First-principles data

[LDA] Ba4N2FI (R-3m): heat of formation = -1.97 eV atom⁻¹